Calculated properties

Formula & Symmetry & System & Functional & Remark & Result \\
\hline
fluorinated (110) surface of rutile SnO2 bearing 9.3 F atoms per nm² & - & reaction Sn(C2H5)2* + F* + C2H6(g) → Sn(C2H5)3* + HF(g) at a top Sn atom (originally bonded to 5 O and 1 F), 1.29 nm^2 surface supercell & HSE06-D3(BJ)//r2SCAN+rVV10 & not checked against measurements; a state may be metastable; sensitive to the slab's thickness & reaction energy of the ligand's uptake 1.50 eV \\
clean (111) surface of rhodium & - & band of the C-C stretch of CH bonded to two C and Rh (mixed with the bend of CH bonded to two C and Rh; skeletal bend at CH bonded to two C and Rh; the 3rd highest in wavenumber of 3 such; one mode per cell) at the reacting site after the step RuCp2 → Ru(C5H5)* + C5H5*, supercell cross-section 1.0 nm² & r2SCAN+rVV10 & the product may have lower forms & mean bond length ⟨r⟩ of the stretching bonds 1.474 Å; k_∥ (Cartesian, interatomic, along the bond) 20.8 eV/Å²; band composition (share of the assigned motion) 40 % \\
hafnon (HfSiO4) & - & complex of Al at the Si position and H at an interstitial site, global-minimum configuration found for each charge state & HSE06 & the supercell may bias an open shell's anisotropy; not checked against measurements & ΔE_form at ε_vol = -1.5% (hydrostatic), q = +1, E_F at VBM 134 meV; ΔE_form at ε_vol = +1.5% (hydrostatic), q = +1, E_F at VBM -131 meV; ΔE_form (-2% biaxial strain, (001) plane, q = +1, E_F at VBM) 158 meV; ΔE_form (+2% biaxial strain, (001) plane, q = +1, E_F at VBM) -119 meV; ΔE_form (-1% strain, uniaxial stress ∥ [100], q = +1, E_F at VBM, most stable orientation) 34 meV; ΔE_form (+1% strain, uniaxial stress ∥ [100], q = +1, E_F at VBM, most stable orientation) -34 meV \\
non-crystalline ZrF4 & - & reaction Zr* + 4 F* + 4 SiBr4(g) → Zr vacancy + ZrBr4(g) + 4 SiFBr3(g) at a top Zr atom (originally bonded to 6 F), 1.39 nm^2 surface supercell & rev-vdW-DF2//r2SCAN+rVV10 & r2SCAN+rVV10 missed its lab check on which materials etch; one site of one small amorphous model & total reaction energy per atom removed 1.32 eV \\
the aqueous cleavage of the Si-H bond of Si(OSiH3)2(SiH3)-H (a cluster model of silicon's native oxide) by water (helped by H3PO4) & - & 3 further explicit waters, etchant at 1 mol/L, associative path & ωB97M-V/C-PCM//B3LYP-D4 & this method missed its lab check; the change with temperature is unreliable & log10 of the pseudo-first-order Eyring rate constant per bond in s⁻¹ at 80 °C and 1 mol/L etchant -4.8; log10 of the pseudo-first-order Eyring rate constant per bond in s⁻¹ at 160 °C and 1 mol/L etchant -3.7 \\
CoAl & Pm-3m & under a constant hydrostatic pressure of 4 GPa, in shear on (110) along [001], other stresses relaxed, stress and strain counted from the hydrostatic state & r²SCAN & run without spin, though a magnetic state lies lower at the highest stress & shear stress (true) at 1.4% applied shear strain 2.44 GPa; shear stress (true) at 3.5% applied shear strain 6.05 GPa; shear stress (true) at 7% applied shear strain 11.8 GPa; shear stress (true) at 10.5% applied shear strain 16.7 GPa; shear stress (true) at 14% applied shear strain 20.9 GPa; shear stress (true) at 17.5% applied shear strain 24.0 GPa \\
TiAlN2 & I4_1/amd & Ga at an interstitial site, ordered alloy & PBEsol on r2SCAN geometries & not checked against measurements; a lower, disordered structure isn't counted & dissolution energy of Ga, referenced to bulk Ga 10.68 eV \\
SiH3Cl* → SiH2Cl* + H* over Si-terminated TaSi2(10-12) in the presence of 3.9 N(CH3)2 per nm² & - & cell cross-section 1.53 nm^2 & RPBE//rev-vdW-DF2 & a pose with a barely broken bond is lower; an adsorbed state may be short-lived; the saddle has no imaginary mode on a rigid slab; the layer rearranges into a higher form than its reference, and a lower one may exist; the reactant is unbound in this method, so this means little & activation energy from the adsorbed reactant 0.62 eV \\
single Br atom + free-standing monolayer h-BN with a 6-atom, one-ring pore and 6 rim atoms each terminated by one H & - & at the transition state for permeation & r2SCAN+rVV10 & - & highest harmonic wavenumber of the guest with the sheet frozen 192 cm-1; 2nd highest harmonic wavenumber of the guest with the sheet frozen 183 cm-1 \\
Si-I & - & complex of Pt at a substitutional site and Te at a substitutional site, global-minimum configuration found for each charge state & HSE06 & the spin is unsure & formation energy relative to the unstrained crystal at -1.5% hydrostatic volume strain, defect charge 0 100 meV; formation energy relative to the unstrained crystal at +1.5% hydrostatic volume strain, defect charge 0 -98 meV; strain-induced change in formation energy of the defect in charge state 0, most favourable orientation, (001) biaxial strain of -2% -8 meV; strain-induced change in formation energy of the defect in charge state 0, most favourable orientation, (001) biaxial strain of +2% -386 meV; strain-induced shift in formation energy for the lowest-energy defect orientation, uniaxial stress along [110], -1% strain, q = 0 -78 meV; strain-induced shift in formation energy for the lowest-energy defect orientation, uniaxial stress along [110], +1% strain, q = 0 -110 meV \\
short-circuited TiN(111)/Pca2_1-ZrO2(001)/TiN(111) heterostructure with each electrode terminated by its Ti plane & - & 8 cation planes thick, rock-salt TiN strained to fit the film, abrupt single-domain model, polarization counted from cubic fluorite, with 1/2 F added for each outermost cation at its top interface, polarized toward the top interface, at the interface that the polarization points toward & r2SCAN+rVV10 & not checked against measurements & height of the film's outermost O atom relative to its last cation plane 1.55 Å \\
2H-WS2 (space group P63/mmc) with Fe replacing 4.17% of the W atoms (7.7×10²⁰ cm⁻³) & - & bulk layered crystal, periodic array of neutral dopants, at the pristine r2SCAN+rVV10 lattice, dopant on a -6m2 site, spin-orbit coupling not included & r2SCAN on r2SCAN+rVV10 geometries & not checked against measurements; another form is close in energy, and other methods may prefer it; the valence band edge is ill-defined & band center of the lowest minority-spin Fe d-derived CB state above the valence-band maximum 1.30 eV; lowest minority-spin conduction-band Fe d level, bottom relative to E_VBM 1.03 eV; lowest minority-spin Fe d CB resonance, upper edge above E_v 1.60 eV; lowest minority-spin CB Fe d level occupation 0.0 %; Fe weight of the lowest minority-spin Fe d level in the conduction band 56 % \\
the aqueous equilibrium [Sb(OH)6]⁻ + C6H8O7 ⇌ [Sb(C6H5O7)(OH)3]⁻ + 3 H2O & - & ligand, in any protonation state: citrate & LC-ωPBE-D3(BJ)/SMD//B3LYP-D4 with no outer waters & not checked against measurements, and ωB97M-V/SMD's mean absolute error on binding constants is 9.3 log units & log10 equilibrium constant (25 °C) 12.9 \\
MoCl4 adsorbed on Al-precovered Mo(110) with 14.3 Al atoms per nm² & - & cell cross-section 1.12 nm^2 & RPBE//rev-vdW-DF2 & the same calculation in rev-vdW-DF2 missed its lab check on clean surfaces; it may split as it lands & adsorption energy (negative values indicate binding) -1.97 eV \\
Hf(CH3)(NH3)Cp2 adsorbed on Hf/N-terminated HfN(100) & - & - & optB88-vdW//rev-vdW-DF2 & the same calculation in rev-vdW-DF2 missed its lab check & ΔE_form (ref. Hf(s), CH4(g), NH3(g), H2(g)) 9.03 eV \\
fluorinated α-Al2O3(0001) surface with 15.3 bridging F atoms per nm² & - & surface Al atom (bonded to 2 F and 3 O; 1.1 Å below the adsorbate-free surface's top heavy atom) beside reacted CH2 (turned into CH2F (with F from the slab, on Al)), 0.73 nm⁻² coverage & r2SCAN+rVV10 & other products may be lower & min. Al-F bond distance 1.82 Å; longest Al–F bond 1.86 Å; min. Al-O bond distance 1.86 Å; longest Al–O bond 1.89 Å \\